Calculated properties

TASK gives ordered CdS0.25Se0.5Te0.25 [P3m1] a theoretical smallest valence-to-conduction band gap at the same k-point of 1.392 eV.
PBEsol predicts that LiBiZr2O6 [R3] has a cell volume per atom of 13 Å3/atom.
GW (G0W0@PBE) predicts that wurtzite Si0.5Ge0.5 [P6_3mc] (biaxial ε∥ = -0.8%, (0001) plane) has a theoretical band gap Eg of 0.9 eV. When Si0.5Ge0.5 (alloy, amorphous) is measured, the optical gap is 1.45 eV (film, hydrogenated a-Si,Ge:H, about 50 at.% Ge, glow discharge, Tauc plot).
PET-MAD-S 1.6 (machine-learned potential) predicts that Ta2CuAl5 [P4/mmm] has a lowest ω_opt(Γ) (< 0 if imaginary) of 72.23 1/cm.
revPBE predicts that ordered Hg0.5Zn0.5CO3 [R-3] has a reciprocal of the direction-averaged inverse hole effective mass of 1.892 mₑ.
LDA predicts that a 2D sheet of lead(II) oxide (uniaxially strained in-plane by +6%, normal to a shortest lattice vector, remaining dimensions unchanged) has an electron affinity χ of 2.6 eV.
PBE predicts that In7PAs3Sb3 [Imm2] (biaxial ε∥ = -2%, (001) plane) has a strain energy Es of 5.167 meV/atom and a mean biaxial stress (tension positive) of -1.320 GPa.
HSE06@PBE predicts that RbInS2 [I-42d] (external pressure of 1.5 GPa) has a theoretical band gap Eg of 2.8 eV.
PBE predicts that hcp nickel (AFM stacking of FM (0001) layers) (remark: doubtful) has a density of states within about 0.4 eV of the Fermi energy of 2.219 states/eV per atom.
PET-MAD-S 1.6 (machine-learned potential) gives Mg3Ti2O7 [Cmc2_1] (biaxial ε∥ = -1.2%, (001) plane) a cell volume per atom of 10 Å3/atom.
PBE predicts that Co2FeMg [P4/mmm] has a theoretical density of 6.471 g/cm³, a mean NN distance of 2.493 Å, a cell length a of 2.893 Å, a c lattice constant of 6.071 Å and a mean bond length between the Mg site and its 8 nearest neighbours of 2.670 Å.
r2SCAN predicts that ordered Sn0.5Ge0.5S1.5Se0.5 [Ima2] (in the unit cell of SnPtS3Se) has a theoretical band gap Eg of 0.5 eV.
PBEsol predicts that ordered Hf0.5Zr0.25Ti0.25O2 [P-42m] (uniaxially strained by +0.75% along [100]) has a strain energy Es of 0.535 meV/atom and a uniaxial normal stress (compression negative) of 2.370 GPa.
PBEsol gives CoNiSi4 [R-3m] (under biaxial strain of +2% in the (0001) plane, other dimensions fixed) a density of states within about 0.2 eV of the Fermi energy of 0.198 states/eV per atom, a strain energy Es of 13.04 meV/atom and a mean biaxial stress (tension positive) of 7.871 GPa.
HSE06 predicts that Pb2ZrRuO6 [P4mm] (at 8 GPa) has a theoretical band gap Eg of 0.0 eV.
PBE gives TaNb5C6 [P-6] (biaxial ε∥ = -1%, (0001) plane) a density of states within about 0.4 eV of the Fermi energy of 0.527 states/eV per atom.
PBEsol predicts that IrMnSb [F-43m] (in the unit cell of NiMnSb) has a Debye temperature derived from elastic moduli of 252.8 K.
r2SCAN predicts that Bi-2212 (Bi2Sr2CaCu2O8) [I4/mmm] (external pressure of 1.5 GPa) has a density of states within about 0.4 eV of the Fermi energy of 0.156 states/eV per atom.
PET-OMat-S (machine-learned potential) gives MnZn3SeTe3 [Amm2] an arithmetic mean of the Voigt and Reuss shear moduli of 17.82 GPa, a Young's modulus (Voigt–Reuss–Hill average) of 47.08 GPa, a Poisson's ratio (Voigt–Reuss–Hill average) of 0.321, a polycrystalline longitudinal sound velocity of 3.608 km s⁻¹, a polycrystalline transverse sound velocity of 1.853 km s⁻¹ and a Debye temperature derived from elastic moduli of 202.2 K.
PBE predicts that ordered Mg0.125Hg0.25Zn0.625Te [P3m1] has an E_f of -0.4 eV/atom.
PBEsol predicts that Pb2Zr2N3F3 [Pmmm] (at 10 GPa) has a theoretical band gap Eg of 0.0 eV.
WC predicts that Ca3PbO [Pm-3m] (in the unit cell of Ba3PbO) has a bulk modulus K of 6 GPa.
PBE+D3(BJ) predicts that ordered Ga0.5Al0.5As0.5Sb0.5 [R3m] (biaxial ε∥ = -2%, (0001) plane) (remark: without LO-TO splitting) has a highest phonon wavenumber at q = 0 (without LO–TO splitting) of 366 1/cm.
LDA gives WGeSi [Cm] (+3% uniaxial strain along [010]) a strain energy Es of 15.70 meV/atom and a uniaxial normal stress (compression negative) of 11.96 GPa.